monoclinic Sr2LaNbO6 (C2/m) was studied in BEEF-vdW (remark: doubtful), where its electron effective mass m* equals 1.07 m0.

Within r2SCAN+D4, monoclinic Ba4AsSbBr2 (P2/m) (remark: doubtful) is found to have an electron effective mass m* of 0.44 m0.